First-principles data

## Ni2Ag2OF6 [Fd-3m, No. 227]
PBE+U results
largest local magnetic moment (spin contribution): 1.830 μ_B

## HfTiVN3 (hafnium titanium vanadium nitride) [C2/m, No. 12]
DFT-PBE results
remark: doubtful
largest local magnetic moment (spin contribution): 0.590 μ_B